Computed values

r²SCAN+rVV10 gives Fe_ad on free-standing ML phosphorene a charge state with the lowest formation energy at midgap E_F of 0.00 e.

r²SCAN+rVV10 gives 2% biaxially compressed free-standing ML 2H-WSe2 containing one Nb_W defect (remark: depends on the cell's size; a carrier spreads over the cell; such values missed their lab check) an acceptor level (1−/0) above E_v of 0.45 eV, an acceptor level (1−/0) below E_c of 1.32 eV and a vacuum-referenced (0/-1) charge transition level of -4.82 eV.